Calculated properties

- amorphous multicomponent oxide with In, Ga and Zn cations in a mole ratio of 2:3:1, In atom (bonded to 5 O; 3.02 Å from the defect) at an O vacancy holding two H (charge +2; as one H on metal and a hydroxyl; the missing O was bonded to 2 In and 2 Ga; nearest metals Ga at 1.9 Å, Ga at 2.4 Å, In at 2.5 Å, In at 3.0 Å and In at 3.4 Å): DFT-r2SCAN (remark: not checked against measurements; a learned potential made the glass; without the cell's charged background, about 0.2 eV higher per unit of positive charge; with the core hole its sign may differ) initial-state In 1s binding energy relative to the average for indium in the defect-free film 0.54 eV, initial-state ΔBE(In 1s) vs. the same atom without the defect 0.42 eV
- amorphous indium zinc oxide with an atomic In:Zn ratio of 1:1, In atom (bonded to 5 O; 2.83 Å from the defect) at interstitial H (charge -1; as a hydroxyl; nearest metals In at 2.5 Å, In at 2.7 Å, In at 2.8 Å, In at 2.8 Å and In at 3.1 Å): DFT-r2SCAN (remark: not checked against measurements; a learned potential made the glass; it may ionize in a larger cell; metals trap two of the electrons, and in HSE06 such forms are almost never as stable as charge +1; without the cell's charged background, about 0.2 eV higher per unit of positive charge; with the core hole its sign may differ) initial-state In 1s binding energy relative to the average for indium in the defect-free film -0.15 eV, initial-state ΔBE(In 1s) vs. the same atom without the defect -0.01 eV
- amorphous multicomponent oxide with In, Ga and Zn cations in a mole ratio of 3:1:2, In atom (bonded to 6 O; 3.76 Å from the defect) at an O vacancy holding two H (charge 0; as two H on metals; the missing O was bonded to 2 In, 1 Ga and 1 Zn; nearest metals In at 2.0 Å, In at 2.2 Å, Ga at 2.3 Å, Zn at 2.8 Å and Ga at 3.3 Å): DFT-r2SCAN (remark: not checked against measurements; a learned potential made the glass; includes a lasting rearrangement of the glass; with the core hole its sign may differ) initial-state In 1s binding energy relative to the average for indium in the defect-free film -0.36 eV, initial-state ΔBE(In 1s) vs. the same atom without the defect 0.08 eV
- amorphous multicomponent oxide with In, Ga and Zn cations in a mole ratio of 3:2:1, In atom (with a share of the trapped electrons; neighbours O at 2.11, 2.12 and 2.17 Å; nearest metal In at 2.90 Å; 3.02 Å from the defect) at interstitial H (charge -1; as a hydroxyl; nearest metals Ga at 2.4 Å, In at 2.5 Å, In at 2.8 Å, In at 3.0 Å and In at 3.6 Å): DFT-r2SCAN (remark: not checked against measurements; a learned potential made the glass; it may ionize in a larger cell; metals trap two of the electrons, and in HSE06 such forms are almost never as stable as charge +1; without the cell's charged background, about 0.2 eV higher per unit of positive charge; with the core hole its sign may differ) initial-state In 1s binding energy relative to the average for indium in the defect-free film 0.10 eV, initial-state ΔBE(In 1s) vs. the same atom without the defect -0.14 eV
- amorphous In-Ga-Zn oxide (In:Ga:Zn = 2:1:3), In atom (bonded to 6 O; 3.71 Å from the defect) at an O vacancy (charge +2; the missing O was bonded to 1 In, 1 Ga and 2 Zn; nearest metals Zn at 2.2 Å, Ga at 2.3 Å, Zn at 2.4 Å, In at 2.6 Å and Zn at 3.4 Å): DFT-r2SCAN (remark: not checked against measurements; a learned potential made the glass; without the cell's charged background, about 0.2 eV higher per unit of positive charge; with the core hole its sign may differ) initial-state In 1s binding energy relative to the average for indium in the defect-free film -0.06 eV, initial-state ΔBE(In 1s) vs. the same atom without the defect 0.04 eV
- a-InGaZnO₄ (low density, 5.24 g/cc), In atom (neighbours O at 2.13, 2.15, 2.16 and 2.32 Å; H at 1.75 Å; nearest metal Ga at 3.00 Å; 1.75 Å from the defect) at an O vacancy holding one H (charge -1; as H on metal; the missing O was bonded to 1 In, 1 Ga and 1 Zn; nearest metals Ga at 1.5 Å, Zn at 1.7 Å, In at 2.3 Å, Zn at 3.0 Å and Zn at 3.3 Å): DFT-r2SCAN (remark: not checked against measurements; a learned potential made the glass; it may ionize in a larger cell; metals trap two of the electrons, and in HSE06 such forms are almost never as stable as charge +1; without the cell's charged background, about 0.2 eV higher per unit of positive charge; with the core hole its sign may differ) initial-state In 1s binding energy relative to the average for indium in the defect-free film -0.27 eV, initial-state ΔBE(In 1s) vs. the same atom without the defect -0.13 eV
- amorphous indium gallium oxide with an atomic In:Ga ratio of 1:1, In atom (bonded to 6 O; 2.92 Å from the defect) at interstitial H (charge +1; as a hydroxyl; nearest metals Ga at 2.4 Å, Ga at 2.7 Å, In at 2.8 Å, In at 2.8 Å and In at 2.8 Å): DFT-r2SCAN (remark: not checked against measurements; a learned potential made the glass; without the cell's charged background, about 0.2 eV higher per unit of positive charge; with the core hole its sign may differ) initial-state In 1s binding energy relative to the average for indium in the defect-free film 0.29 eV, initial-state ΔBE(In 1s) vs. the same atom without the defect 0.28 eV
- amorphous multicomponent oxide with In, Ga and Zn cations in a mole ratio of 4:1:1, In atom (bonded to 6 O; 3.08 Å from the defect) at interstitial H (charge -1; as a hydroxyl; nearest metals In at 2.6 Å, In at 2.7 Å, In at 2.7 Å, In at 3.0 Å and In at 3.1 Å): DFT-r2SCAN (remark: not checked against measurements; a learned potential made the glass; it may ionize in a larger cell; metals trap two of the electrons, and in HSE06 such forms are almost never as stable as charge +1; without the cell's charged background, about 0.2 eV higher per unit of positive charge; with the core hole its sign may differ) initial-state In 1s binding energy relative to the average for indium in the defect-free film -0.37 eV, initial-state ΔBE(In 1s) vs. the same atom without the defect -0.09 eV
- In₂O₃ in the amorphous state, In atom (bonded to 6 O; 3.63 Å from the defect) at interstitial H (charge +1; as a hydroxyl; nearest metals In at 2.4 Å, In at 2.4 Å, In at 2.5 Å, In at 2.7 Å and In at 3.5 Å): DFT-r2SCAN (remark: not checked against measurements; a learned potential made the glass; the structure isn't a minimum in HSE06; without the cell's charged background, about 0.2 eV higher per unit of positive charge; with the core hole its sign may differ) initial-state In 1s binding energy relative to the average for indium in the defect-free film 0.01 eV, initial-state ΔBE(In 1s) vs. the same atom without the defect -0.01 eV
- amorphous indium zinc oxide with an atomic In:Zn ratio of 1:2, In atom (bonded to 6 O; 3.73 Å from the defect) at an O vacancy with one H 2.5 Å away (charge -1; as H on metal; the missing O was bonded to 1 In and 3 Zn; the metals nearest to the vacant site are In at 1.6 Å, Zn at 1.8 Å, Zn at 1.8 Å, Zn at 2.1 Å and In at 3.4 Å): DFT-r2SCAN (remark: not checked against measurements; a learned potential made the glass; it may ionize in a larger cell; metals trap two of the electrons, and in HSE06 such forms are almost never as stable as charge +1; without the cell's charged background, about 0.2 eV higher per unit of positive charge; with the core hole its sign may differ) initial-state In 1s binding energy relative to the average for indium in the defect-free film -0.27 eV, initial-state ΔBE(In 1s) vs. the same atom without the defect -0.06 eV
- amorphous multicomponent oxide with In, Ga and Zn cations in a mole ratio of 3:1:1, In atom (bonded to 5 O; to 6 O without the defect; 3.79 Å from the defect) at interstitial H (charge -1; as H on metal; nearest metals Zn at 1.7 Å, In at 1.8 Å, Zn at 2.8 Å, Ga at 3.1 Å and In at 3.2 Å): DFT-r2SCAN (remark: not checked against measurements; a learned potential made the glass; usually not the lowest form at this charge; without the cell's charged background, about 0.2 eV higher per unit of positive charge; with the core hole its sign may differ) initial-state In 1s binding energy relative to the average for indium in the defect-free film 0.03 eV, initial-state ΔBE(In 1s) vs. the same atom without the defect -0.05 eV
- amorphous In-Ga-Zn oxide (In:Ga:Zn = 1:3:2), In atom (bonded to 5 O; 3.31 Å from the defect) at an O vacancy holding one H (charge -1; as H on metal; the missing O was bonded to 2 Ga and 1 Zn; nearest metals Ga at 1.6 Å, Zn at 1.7 Å, Ga at 1.9 Å, Ga at 2.9 Å and Zn at 3.4 Å): DFT-r2SCAN (remark: not checked against measurements; a learned potential made the glass; it may ionize in a larger cell; metals trap two of the electrons, and in HSE06 such forms are almost never as stable as charge +1; without the cell's charged background, about 0.2 eV higher per unit of positive charge; with the core hole its sign may differ) initial-state In 1s binding energy relative to the average for indium in the defect-free film -0.19 eV, initial-state ΔBE(In 1s) vs. the same atom without the defect -0.17 eV
- amorphous indium zinc oxide with an atomic In:Zn ratio of 5:1, In atom (bonded to 4 O and 1 H; to 5 O without the defect; 2.27 Å from the defect) at an O vacancy holding one H (charge +1; as H on metal; the missing O was bonded to 2 In and 2 Zn; nearest metals Zn at 1.9 Å, In at 2.2 Å, In at 2.3 Å, Zn at 2.7 Å and In at 3.8 Å): DFT-r2SCAN (remark: not checked against measurements; a learned potential made the glass; without the cell's charged background, about 0.2 eV higher per unit of positive charge; with the core hole its sign may differ) initial-state In 1s binding energy relative to the average for indium in the defect-free film 0.32 eV, initial-state ΔBE(In 1s) vs. the same atom without the defect 0.42 eV
- amorphous In-Ga-Zn oxide (In:Ga:Zn = 1:4:1), In atom (bonded to 5 O; 3.07 Å from the defect) at interstitial H (charge +1; as a hydroxyl; nearest metals Ga at 2.4 Å, Ga at 2.4 Å, Ga at 2.7 Å, In at 3.1 Å and Ga at 3.1 Å): DFT-r2SCAN (remark: not checked against measurements; a learned potential made the glass; without the cell's charged background, about 0.2 eV higher per unit of positive charge; with the core hole its sign may differ) initial-state In 1s binding energy relative to the average for indium in the defect-free film 0.22 eV, initial-state ΔBE(In 1s) vs. the same atom without the defect 0.23 eV
- amorphous indium zinc oxide with an atomic In:Zn ratio of 1:5, In atom (bonded to 5 O; to 6 O without the defect; 2.39 Å from the defect) at an O vacancy holding one H (charge +1; as H on metal; the missing O was bonded to 2 In and 2 Zn; nearest metals Zn at 2.0 Å, In at 2.2 Å, Zn at 2.3 Å, In at 2.4 Å and In at 2.8 Å): DFT-r2SCAN (remark: not checked against measurements; a learned potential made the glass; without the cell's charged background, about 0.2 eV higher per unit of positive charge; with the core hole its sign may differ) initial-state In 1s binding energy relative to the average for indium in the defect-free film 0.00 eV, initial-state ΔBE(In 1s) vs. the same atom without the defect 0.42 eV
- amorphous indium gallium oxide with an atomic In:Ga ratio of 2:1, In atom (bonded to 6 O; 2.32 Å from the defect) at interstitial H (charge +1; as a hydroxyl; nearest metals In at 2.3 Å, In at 2.6 Å, In at 2.7 Å, In at 2.7 Å and Ga at 3.0 Å): DFT-r2SCAN (remark: not checked against measurements; a learned potential made the glass; without the cell's charged background, about 0.2 eV higher per unit of positive charge; with the core hole its sign may differ) initial-state In 1s binding energy relative to the average for indium in the defect-free film -0.20 eV, initial-state ΔBE(In 1s) vs. the same atom without the defect 0.32 eV
- amorphous multicomponent oxide with In, Ga and Zn cations in a mole ratio of 5:1:3, In atom (bonded to 6 O; 3.02 Å from the defect) at interstitial H (charge +1; as a hydroxyl; nearest metals Zn at 2.6 Å, In at 2.6 Å, In at 2.7 Å, In at 2.7 Å and In at 2.8 Å): DFT-r2SCAN (remark: not checked against measurements; a learned potential made the glass; without the cell's charged background, about 0.2 eV higher per unit of positive charge; with the core hole its sign may differ) initial-state In 1s binding energy relative to the average for indium in the defect-free film 0.25 eV, initial-state ΔBE(In 1s) vs. the same atom without the defect 0.06 eV
- amorphous In-Ga oxide (In:Ga = 1:2), In atom (bonded to 6 O; 3.59 Å from the defect) at an O vacancy holding one H (charge +1; as H on metal; the missing O was bonded to 1 In and 2 Ga; nearest metals Ga at 1.8 Å, Ga at 1.9 Å, In at 2.1 Å, Ga at 3.0 Å and Ga at 3.3 Å): DFT-r2SCAN (remark: not checked against measurements; a learned potential made the glass; without the cell's charged background, about 0.2 eV higher per unit of positive charge; with the core hole its sign may differ) initial-state In 1s binding energy relative to the average for indium in the defect-free film 0.15 eV, initial-state ΔBE(In 1s) vs. the same atom without the defect -0.04 eV
- amorphous multicomponent oxide with In, Ga and Zn cations in a mole ratio of 5:1:6, In atom (bonded to 6 O; 2.97 Å from the defect) at interstitial H (charge +1; as a hydroxyl; nearest metals Zn at 2.4 Å, In at 2.5 Å, In at 2.6 Å, In at 2.7 Å and In at 3.0 Å): DFT-r2SCAN (remark: not checked against measurements; a learned potential made the glass; the structure isn't a minimum in HSE06; without the cell's charged background, about 0.2 eV higher per unit of positive charge; with the core hole its sign may differ) initial-state In 1s binding energy relative to the average for indium in the defect-free film 0.13 eV, initial-state ΔBE(In 1s) vs. the same atom without the defect 0.27 eV
- amorphous indium zinc oxide with an atomic In:Zn ratio of 2:1, In atom (bonded to 6 O; 3.64 Å from the defect) at interstitial H (charge +1; as a hydroxyl; nearest metals Zn at 2.4 Å, In at 2.5 Å, Zn at 2.5 Å, In at 2.9 Å and Zn at 3.1 Å): DFT-r2SCAN (remark: not checked against measurements; a learned potential made the glass; without the cell's charged background, about 0.2 eV higher per unit of positive charge; with the core hole its sign may differ) initial-state In 1s binding energy relative to the average for indium in the defect-free film 0.02 eV, initial-state ΔBE(In 1s) vs. the same atom without the defect 0.07 eV
- amorphous multicomponent oxide with In, Ga and Zn cations in a mole ratio of 10:1:1, In atom (bonded to 5 O; 3.94 Å from the defect) at an O vacancy (charge 0; the missing O was bonded to 4 In; nearest metals In at 1.8 Å, In at 2.0 Å, In at 2.4 Å, In at 2.7 Å and In at 3.9 Å): DFT-r2SCAN (remark: not checked against measurements; a learned potential made the glass; with the core hole its sign may differ) initial-state In 1s binding energy relative to the average for indium in the defect-free film 0.36 eV, initial-state ΔBE(In 1s) vs. the same atom without the defect 0.17 eV
- amorphous In-Ga oxide (In:Ga = 3:1), In atom (bonded to 5 O; to 6 O without the defect; 2.77 Å from the defect) at an O vacancy holding one H (charge +1; as H on metal; the missing O was bonded to 3 In and 1 Ga; nearest metals Ga at 1.8 Å, In at 2.2 Å, In at 2.3 Å, In at 2.8 Å and Ga at 3.4 Å): DFT-r2SCAN (remark: not checked against measurements; a learned potential made the glass; without the cell's charged background, about 0.2 eV higher per unit of positive charge; with the core hole its sign may differ) initial-state In 1s binding energy relative to the average for indium in the defect-free film 0.08 eV, initial-state ΔBE(In 1s) vs. the same atom without the defect 0.10 eV
- amorphous In-Zn oxide (In:Zn = 1:3), In atom (bonded to 4 O; to 5 O without the defect; 2.23 Å from the defect) at an O vacancy (charge 0; the missing O was bonded to 2 In and 2 Zn; nearest metals Zn at 1.8 Å, In at 2.2 Å, In at 2.2 Å, Zn at 2.4 Å and Zn at 3.1 Å): DFT-r2SCAN (remark: not checked against measurements; a learned potential made the glass; it may ionize in a larger cell; with the core hole its sign may differ) initial-state In 1s binding energy relative to the average for indium in the defect-free film 0.34 eV, initial-state ΔBE(In 1s) vs. the same atom without the defect 0.25 eV
- amorphous indium gallium oxide with an atomic In:Ga ratio of 1:5, In atom (bonded to 6 O; to 5 O without the defect; 3.48 Å from the defect) at an O vacancy (charge +2; the missing O was bonded to 3 Ga; nearest metals Ga at 1.8 Å, Ga at 2.3 Å, Ga at 2.4 Å, Ga at 2.5 Å and In at 3.5 Å): DFT-r2SCAN (remark: not checked against measurements; a learned potential made the glass; without the cell's charged background, about 0.2 eV higher per unit of positive charge; with the core hole its sign may differ) initial-state In 1s binding energy relative to the average for indium in the defect-free film 0.72 eV, initial-state ΔBE(In 1s) vs. the same atom without the defect 0.47 eV